Simulation summary

crystal & space group & case & functional & remark & highest zone-center phonon frequency [cm⁻¹] \\
\hline
monoclinic ordered BaRhSi1.5Ge1.5 & C2 & uniaxial strain ε = -2.25% along [001] & PET-OMAD-S (machine-learned potential) & without LO-TO splitting & 351 \\
rhombohedral ordered Mg0.25Hg0.75Se0.25Te0.75 & R3m & - & PBEsol & without LO-TO splitting & 278 \\
cubic Cu4AuCa & F-43m & - & PBEsol & without LO-TO splitting & 283 \\
Ni2Zn2Ge & P-3m1 & - & HSEsol & without LO-TO splitting & 275 \\